Simulation summary

crystal; space group; theory; me*[010] [m_0]; effective mass of electrons at an angle of 14° to the crystallographic a axis [m_0]; electron effective mass me* at 14° from the (001) normal [m_0]
PbTiO3; C2/m; r2SCAN+rVV10; 3.5; 7.5; 10